Simulation summary

When the (010) face of Ga2PtY2 (C2/m) (8.5 Å thick) is calculated with r2SCAN+D3(BJ), the calculated electronic band gap is 0.0 eV.

When the (001) face of W5V4 (C2/m) (13.0 Å thick) is calculated with PBEsol, the surface energy γ is 3.9 J m-2.